Calculated properties

tetragonal SRO (space group I4/mcm, tetragonal), isolated Al impurity | DFT-r2SCAN (remark: it replaces Ru) | solution energy referenced to the solute chemical potential at saturation 0.12 eV | ΔV on adding the solute -7.0 Å³ per solute atom
HgZnS2 (space group Cm), N on S's site, site 2a at 0.93 0 0.32, in the growth that favours it most | r²SCAN with HSE06 band edges | formation energy E_f of the defect with charge +3 for a Fermi level at the top of the valence band 3.29 eV | formation energy E_f of the defect with charge +2 for a Fermi level at the top of the valence band 3.47 eV | formation energy E_f of the defect with charge -1 for a Fermi level at the top of the valence band 4.36 eV